{"formula": "CrCl3", "sg": "No. 193", "xc": "r2SCAN+U", "density [g/cm³]": 2.57, "energy above competing phases [meV/atom]": 39, "experiment": "CrCl3 (hexagonal): density 2.87 g/cm³ (298 K)"}
{"formula": "MgRhIrH6", "sg": "I4mm", "xc": "GGA-PBEsol", "density [g/cm³]": 6.96, "states at Fermi level [per eV per atom]": 0.20}
{"formula": "YAlO3", "sg": "No. 62", "xc": "GGA-PBE", "density [g/cm³]": 5.21, "energy above competing phases [meV/atom]": 19, "cohesive energy [eV/atom]": 6.70, "experiment": "density 5.37 g/cm³ (298 K, Ce-activated)"}
{"formula": "inverse spinel NiMn2O4", "sg": "No. 74", "xc": "r²SCAN", "density [g/cm³]": 5.30, "energy above competing phases [meV/atom]": 7, "cohesive energy [eV/atom]": 5.04}